First-principles data

beta-LiAl (space group #227) by DFT-PBE → formation energy -0.19 eV per atom; vs lab value: formation enthalpy -48.1 kJ/mol (298 K)
Hf₃CoNiSi₃ (space group #36) by DFT-PBEsol → formation energy -0.93 eV per atom
NaLaHfZrO₆ (space group #82) by DFT-PBEsol → formation energy -3.30 eV per atom
Sc₃Sb₂AsSe₃Te₆, 2D sheet by rSCAN (remark: doubtful: it includes the strain energy of another functional's geometry) → formation energy -0.82 eV per atom
ordered Sb₂Te₁.₂₅S₁.₇₅ (space group #6) by PBE+D3(BJ) → formation energy -0.23 eV per atom
ordered SnS₀.₅Se₁.₅ (space group #6), 2D sheet, 1-layer-thick film by r²SCAN+rVV10 (remark: doubtful: it includes the strain energy of another functional's geometry) → formation energy -0.41 eV per atom
ordered Cd₀.₂₅Zn₀.₇₅Se (space group #215) by PBEsol+D3(BJ) (remark: doubtful: it includes the strain energy of another functional's geometry) → formation energy -0.52 eV per atom
zinc-blende GaP (space group #216) by PET-OMat-S (machine-learned potential) → formation energy -0.42 eV per atom; vs lab value: formation enthalpy -102.5 kJ/mol (zincblende, 300 K)
Ta₂NbCN₂ (space group #38) by DFT (LDA) → formation energy -1.15 eV per atom
BiSbRuFeO₆ (space group #146) by DFT-PBEsol → formation energy -1.13 eV per atom
GeC7 (space group P-43m) by WC (remark: doubtful: it includes the strain energy of another functional's geometry) → formation energy 0.71 eV per atom
TaSnSe₄ (space group #10), 2D sheet, 1-layer-thick film by DFT-r2SCAN (remark: doubtful: it includes the strain energy of another functional's geometry) → formation energy -0.62 eV per atom
ZrTiSi4 (space group P2/c) by DFT-PBEsol → formation energy -0.64 eV per atom
ordered Cd₀.₅Hg₀.₅ZnPBr₀.₇₅Cl₀.₂₅ (space group #42) by DFT-PBEsol → formation energy -0.39 eV per atom
In2PSb (space group P-4m2) by DFT-PBE → formation energy -0.13 eV per atom
CsKTl2O2 (space group P-1) by DFT-PBEsol → formation energy -0.97 eV per atom